## ClF₃ on pristine hexagonal wurtzite ZnO(101̄0), associative (non-dissociative) adsorption at 0.75 nm⁻²
r2SCAN+rVV10 results
remark: at best metastable, as a reacted form is lower in r2SCAN+rVV10
shortest F(adsorbate)-Zn(surface) bond length: 2.02 angstrom
shortest Cl(adsorbate)-O(surface) bond length: 1.89 angstrom
largest change in chlorine-fluorine bond length on adsorption: 0.201 angstrom